First-principles data

crystal; symmetry; case; theory; calculated band gap [eV]
Ba2CuZn; R3m; (11-20) surface, 6.7 Å film; DFT-HSE06; 0.0